DFT results

barium lead titanium oxide BaPbTi₂O₆ (Imm2)
functional: r2SCAN+rVV10
remark: doubtful: the cell and its end members may not have kept one structure
alloy formation enthalpy from the Amm2 parent compounds BaTiO₃ and PbTiO₃: 2.032 meV/atom